Q: What does PBE give for beta-tin Si (I41/amd)?
A: The resistivity times mean free path, ρλ (in the basal plane) is 6.252 10⁻¹⁶ Ω m² and the resistivity times mean free path, ρλ (along c) is 6.260 10⁻¹⁶ Ω m².

Q: What does PBEsol give for NbCo₂Mo (P4mm, tetragonal)?
A: The resistivity times mean free path, ρλ (in the basal plane) is 5.789 10⁻¹⁶ Ω m² and the resistivity times mean free path, ρλ (along c) is 9.110 10⁻¹⁶ Ω m².

Task: estimate the PBE result for gamma-TiAl (P4/mmm, tetragonal).
Answer: resistivity times mean free path, ρλ (in the basal plane) 8.307 10⁻¹⁶ Ω m² and resistivity times mean free path, ρλ (along c) 10.33 10⁻¹⁶ Ω m²

Task: estimate the PBE result for TaWC (P3m1, trigonal).
Answer: resistivity times mean free path, ρλ (in the basal plane) 11.78 10⁻¹⁶ Ω m² and resistivity times mean free path, ρλ (along c) 9.972 10⁻¹⁶ Ω m²

Task: estimate the PBEsol result for Ti₂AlCu (P4mm, tetragonal) (with the lattice vectors of Ti₂CoCu).
Answer: resistivity times mean free path, ρλ (in the basal plane) 10.36 10⁻¹⁶ Ω m² and resistivity times mean free path, ρλ (along c) 9.409 10⁻¹⁶ Ω m²

Q: What does r2SCAN give for hcp Os (at 6 GPa)?
A: The resistivity times mean free path, ρλ (in the basal plane) is 6.407 10⁻¹⁶ Ω m² and the resistivity times mean free path, ρλ (along c) is 4.304 10⁻¹⁶ Ω m².

Q: What does rev-vdW-DF2 give for CoTe₂ (P3̄m1, trigonal)?
A: The resistivity times mean free path, ρλ (in the basal plane) is 11.92 10⁻¹⁶ Ω m² and the resistivity times mean free path, ρλ (along c) is 27.07 10⁻¹⁶ Ω m².

Q: What does PBE give for MnFe₂Pt (P3m1, trigonal) (with the lattice vectors of MnFe₂Co) (remark: doubtful)?
A: The resistivity times mean free path, ρλ (in the basal plane) is 4.625 10⁻¹⁶ Ω m² and the resistivity times mean free path, ρλ (along c) is 10.53 10⁻¹⁶ Ω m².